With optB88-vdW//rev-vdW-DF2, we obtain for the reaction Ru(CH2CHCHCH2)(PhEt)* + O* → Ru(cyclo[C(CHCH3)CHCHCHCHCH])(CH2CHCHCH2)* + OH* on Ru(0001) precovered with 7.5 O per nm² (1.59 nm² cell, PhEt: ethylbenzene) (remark: the same calculation in rev-vdW-DF2 missed its lab check on clean surfaces' barriers; the barrier may be far too high, as the path may not begin at the reactant's lowest pose; the barrier may be too low, as DFT didn't follow the whole path; the clean surface's cell may differ in width) an energy of the transition state less that on the clean surface, both relative to the gas of 1.28 eV.